Computed values

Within GGA-PBEsol, fcc Nb is found to have a density of states within about 0.2 eV of the Fermi level of 1.494 states/eV per atom, a mean Fermi velocity of 5.141 10⁵ m/s and an energy relative to the P6/mmm structure of 137.7 meV/atom.

Within GFN1-xTB (tight binding), SiC (Cm) (-0.8% uniaxial strain along [010]) (remark: doubtful: it relaxed to a cell whose proportions differ from the given one's by over 8%) is found to have a density of states within about 0.2 eV of the Fermi level of 0.325 states/eV per atom, an energy relative to the unstrained cell of 0.293 meV/atom and a uniaxial stress, positive in tension of -1.064 GPa.

Within GGA-PBE, PtCoFe₆ (No. 123) (-3.6% uniaxial deformation along [110], cell otherwise fixed) is found to have a density of states within about 0.2 eV of the Fermi level of 0.631 states/eV per atom, a spin polarisation near the Fermi level of -42.16 %, a largest spin moment on one atom of 2.705 μB, an energy relative to the unstrained cell of 14.06 meV/atom and a uniaxial stress, positive in tension of -10.35 GPa.

Within DFT-LDA, Ni₂PdMn (No. 99) is found to have a density of states within about 0.2 eV of the Fermi level of 1.254 states/eV per atom, a spin polarisation near the Fermi level of -60.37 % and a largest spin moment on one atom of 3.717 μB.

SnAu₄Sb (No. 146) was studied in LAK, where its density of states within about 0.2 eV of the Fermi level equals 0.370 states/eV per atom.

Ni₅Fe₂ (No. 12) ((001) plane strained biaxially by +4.5%, remaining dimensions unchanged) was studied in revPBE, where its density of states within about 0.2 eV of the Fermi level equals 1.129 states/eV per atom, its spin polarisation near the Fermi level equals -69.94 % and its largest spin moment on one atom equals 2.838 μB.

Within GGA-PBE, VHf₂N₃ (No. 164) (remark: doubtful) is found to have a density of states within about 0.2 eV of the Fermi level of 0.490 states/eV per atom.

AlAg₂Li (No. 123) was studied in GGA-PBE, where its density of states within about 0.2 eV of the Fermi level equals 0.254 states/eV per atom and its mean Fermi velocity equals 12.13 10⁵ m/s.